Calculated properties

PBEsol predicts that 2H-LiNbS2 (6 GPa) has a hole mass (harmonic mean over directions) of 0.541 m_e.
PBEsol gives AlGaHgS4 (space group I-4) a hole mass (harmonic mean over directions) of 0.418 m_e, a shear modulus (Hill average) of 22.98 GPa, a Young's modulus (Hill average) of 58.20 GPa, an elastic constant C11 of 60.82 GPa, an elastic constant C12 of 28.16 GPa and an elastic constant C13 of 34.17 GPa.
PBE gives tetragonal rutile tin(IV) oxide (+2.25% (001) biaxial strain, out-of-plane dimension fixed) (remark: doubtful: the gap is so narrow that the bands may be inverted) a hole mass (harmonic mean over directions) of 1.522 m_e.
non-SCC DFTB (tight binding) gives boron nitride (BN) (space group F-43m) (ε_biax = -2% in the (111) plane) a hole mass (harmonic mean over directions) of 0.602 m_e, an energy relative to the unstrained cell of 12.50 meV/atom and a mean in-plane stress, positive in tension of -16.72 GPa.
r2SCAN gives lead(II) titanate (PbTiO3) (space group P4mm) (12 GPa) a hole mass (harmonic mean over directions) of 0.435 m_e.
PBEsol predicts that zinc-blende ZnSe (space group F-43m) (1.5 GPa) has a hole mass (harmonic mean over directions) of 0.225 m_e. Experimentally, ZnSe (zincblende, F-43m) at ambient pressure has a hole mass of 0.6 m_e.
PBE+D3 predicts that B2NP (space group Amm2) has a hole mass (harmonic mean over directions) of 0.263 m_e, a shear modulus (Hill average) of 77.68 GPa, a Young's modulus (Hill average) of 200.2 GPa, a Poisson's ratio (Hill average) of 0.288 and a longitudinal speed of sound in a polycrystal of 10.07 km/s.
r2SCAN predicts that As4IKO6 (space group P6/mmm) has a hole mass (harmonic mean over directions) of 0.940 m_e.
PW91 predicts that α-quartz silicon(IV) oxide (space group P3221) (remark: doubtful) has a hole mass (harmonic mean over directions) of 3.155 m_e.
LDA predicts that 2H-stannic sulfide (space group P-3m1) has a hole mass (harmonic mean over directions) of 0.609 m_e.
AM05 gives KPZn (space group P-6m2) a hole mass (harmonic mean over directions) of 0.241 m_e.
RPBE predicts that 2H-carborundum (shear strain of +2.25% between the [0001] and [11-20] directions) has a hole mass (harmonic mean over directions) of 0.654 m_e, an energy relative to the unstrained cell of 2.540 meV/atom and a shear stress of 3.381 GPa. When unstrained SiC (alpha, wurtzite, P63mc) is measured, the hole mass is 1 m_e (300 K).
LDA predicts that delafossite AgInO2 (space group R-3m) (remark: doubtful: the gap is so narrow that the bands may be inverted) has a hole mass (harmonic mean over directions) of 0.742 m_e.
PBE+D3 gives HgNa2O2 (space group I4/mmm) (ε_biax = -3% in the (001) plane) (remark: doubtful) a hole mass (harmonic mean over directions) of 1.866 m_e.
PBEsol gives GaInP2 (space group P3m1) a hole mass (harmonic mean over directions) of 0.190 m_e, a shear modulus (Hill average) of 39.37 GPa, a Young's modulus (Hill average) of 100.1 GPa, an elastic constant C11 of 126.9 GPa and an elastic constant C12 of 48.45 GPa.
PBEsol predicts that α-elemental boron (space group R-3m) (-2.4% (10-10) biaxial strain, out-of-plane dimension fixed) has a hole mass (harmonic mean over directions) of 0.268 m_e, an energy relative to the unstrained cell of 16.38 meV/atom and a mean in-plane stress, positive in tension of -15.90 GPa. Experiment gives unstrained B (β-rhombohedral, R-3m) a hole mass of 1.8 m_e.